DFT results

Compound, System, Method, Remark, Initial-state Si 2p binding-energy shift (relative to the mean line inside the Si) [eV]
SiO2/Si(111), "model's only Si atom bonded to two O, one H and one Si in the Si in a stack", PBEsol on HSE06 geometries, atoms' shifts narrowly missed their lab check; one small model of the interface; the frozen core made Si's shifts 12% too large in test molecules, 0.69